First-principles data

Al3Fe2NaO9 (P-3, trigonal) / the learned potential PET-OMATPES, at its own relaxed structure and not DFT's / volume V after geometry optimisation with a machine-learned force field: 9.37 Å³ per atom / formation energy ΔEf with structures relaxed and evaluated by a machine-learned interatomic potential: -2.397 eV/atom / machine-learned force field energy above the hull of competing phases at MLFF-optimised geometries: 8 meV per atom
FeNiNa2O4 (I-4, tetragonal) / the learned potential PET-OMATPES, at its own relaxed structure and not DFT's / volume V after geometry optimisation with a machine-learned force field: 12.80 Å³ per atom / formation energy ΔEf with structures relaxed and evaluated by a machine-learned interatomic potential: -1.446 eV/atom / machine-learned force field energy above the hull of competing phases at MLFF-optimised geometries: 104 meV per atom